DFT results

## Hg$_{2}$CdS$_{3}$ in #119
Stillinger-Weber (force field) results
bulk elastic modulus: 66 GPa

## NaAsTe$_{2}$ in #160
GGA-PBEsol results
remark: doubtful
static k value: 52